DFT results

Task: estimate the LDA on r2SCAN+rVV10 geometries result for a substrate-free TiO2 film (tetragonal rutile, P42/mnm) with (110) orientation and 2 layers of cations (before adsorption) (remark: not checked against measurements; these methods wrongly put other TiO2 phases below rutile).
Answer: ΔE vs. bulk rutile (P42/mnm) 392.2 meV per cation